Simulation summary

monoclinic Y<sub>6</sub>As<sub>5</sub>Bi (010) surface (No. 12), 18.6-Å-thick slab
functional: r²SCAN+SOC
density of states within about 0.2 eV of the Fermi level: 0.142 states/eV per atom

tetragonal W<sub>4</sub>Mn (100) surface (No. 87), 6.9-Å-thick slab
functional: r²SCAN
density of states within about 0.2 eV of the Fermi level: 0.723 states/eV per atom
spin polarisation near the Fermi level: -8.15 %
largest spin moment on one atom: 3.665 μB

monoclinic Ti<sub>2</sub>V<sub>2</sub>C<sub>3</sub> (001) surface (No. 12), 4.9-Å-thick slab
functional: GGA-PBEsol
density of states within about 0.2 eV of the Fermi level: 1.014 states/eV per atom

hexagonal La<sub>3</sub>RhPt<sub>2</sub>In<sub>3</sub> (10-10) surface (No. 189), 6.6-Å-thick slab
functional: GGA-PBEsol
density of states within about 0.2 eV of the Fermi level: 0.733 states/eV per atom

trigonal Ca<sub>2</sub>Pd<sub>6</sub>Sn (0001) surface (No. 164), 17.9-Å-thick slab
functional: HSE
density of states within about 0.2 eV of the Fermi level: 0.217 states/eV per atom

La2RhSe (R-3m)
functional: GGA-PBEsol
density of states within about 0.2 eV of the Fermi level: 0.573 states/eV per atom
mean Fermi velocity: 4.351 10⁵ m/s
shear modulus (Hill average): 30.18 GPa
Young's modulus (Hill average): 79.61 GPa
elastic constant C11: 112.5 GPa
elastic constant C12: 46.70 GPa

tetragonal MoIr (101) surface (No. 123), 8.9-Å-thick slab
functional: HSE
density of states within about 0.2 eV of the Fermi level: 0.622 states/eV per atom

RhPtPd2Ga2 (Pmc21), (110) surface, 3.6 Å film
functional: GGA-PBEsol
density of states within about 0.2 eV of the Fermi level: 0.824 states/eV per atom

monoclinic Pd<sub>2</sub>Au<sub>8</sub>Al (100) surface (No. 12), 13.8-Å-thick slab
functional: HSE
density of states within about 0.2 eV of the Fermi level: 0.257 states/eV per atom

rhombohedral NbAu<sub>4</sub> (No. 166)
functional: LDA
density of states within about 0.2 eV of the Fermi level: 0.494 states/eV per atom

Ni4Zn3Ge (I4/mmm), (100) surface, 3.8 Å film
functional: HISS
remark: doubtful
density of states within about 0.2 eV of the Fermi level: 0.342 states/eV per atom

tetragonal V<sub>3</sub>Mo<sub>4</sub> (100) surface (No. 139), 7.6-Å-thick slab
functional: GGA-PBEsol
density of states within about 0.2 eV of the Fermi level: 1.002 states/eV per atom